Computed values

At the optB88-vdW//rev-vdW-DF2 level, cyclo[CH(SiH3)CHCHCHCH]* + * → cyclo[CH(SiH2)CHCHCHCH]* + H* on NiSi(111) (Ni/Si-terminated) (remark: the same calculation in rev-vdW-DF2 missed its lab check; no saddle, as the path falls straight to the products) shows a maximum energy along the proposed reaction path, relative to the adsorbed reactant of 0.43 eV and an apparent barrier along the proposed path, referenced to the gas-phase reactant of -1.31 eV.